First-principles data

Cs3 F5 O5 V2 in No. 2, start: HSE06; GW (G₀W₀@HSE06); computed VBM–CBM gap: 5.92 eV